Formula & Symmetry & System & Functional & Remark & ΔEf [eV] \\
\hline
MoSeTe & - & neutral Te vacancy (V_Te) (site 2 of 2) in a sheet, relative to the pure elements, supercell of 36 atoms & r²SCAN & - & 1.66 \\
rhombohedral ordered LiTa₀.₅Nb₀.₅O₃ & R3, no. 146 & neutral F at an interstitial site (Fᵢ), relative to the pure elements, supercell of 40 atoms & GGA-PBE & - & 0.98 \\
trigonal ordered W₀.₅Mo₀.₅STe & P3m1, no. 156 & neutral Mo vacancy (V_Mo), relative to the pure elements, supercell of 24 atoms & MACE-MPA-0 (machine-learned potential) & doubtful: it includes the strain energy of another functional's geometry & 2.73 \\
In3GaP4 & P-43m & neutral In-on-Ga antisite, 32-atom cell, from the pure elements & PET-OMat-S (machine-learned potential) & - & 0.29 \\
MoSe2 & - & neutral Mo vacancy in a sheet, 36-atom cell, Se-rich & GGA-PBEsol & - & 4.13 \\
orthorhombic ordered Sn₀.₅Si₀.₅O₂ & Cmmm, no. 65 & neutral O vacancy (V_O) (4-fold site), relative to the pure elements, supercell of 24 atoms & GGA-PBEsol & doubtful: a label or description may not fit the structure that was computed & 3.67 \\
cubic strontium boride (SrB₆) & Pm3̄m, no. 221 & neutral Sr vacancy (V_Sr), supercell of 56 atoms, under boron-rich conditions & r2SCAN+rVV10 & doubtful: it includes the strain energy of another functional's geometry & 2.39 \\
tetragonal Ti₄Nb₃Al₉ intermetallic & P4/mmm, no. 123 & neutral Nb on the Al site (Nb_Al) (next to 8 Al and 4 Ti), relative to the pure elements, supercell of 32 atoms & r²SCAN & - & -0.78 \\